First-principles data

When GaN (P63mc) is measured, the Young's modulus is 295 GPa (nanoindentation). When GaN (wurtzite, P63mc) is measured, the shear modulus is 121 GPa (single crystal, indentation). According to LDA, rock-salt GaN [Fm-3m] has a shear elastic modulus of 166 GPa and a Young's modulus (Y) of 408 GPa. At the SCAN level, O<sub>7</sub>Rh<sub>2</sub>Tl<sub>2</sub> [Fd-3m, no. 227] shows a calculated density of 9.26 g/cm³ and a DOS at the Fermi level of 0.25 per eV per atom.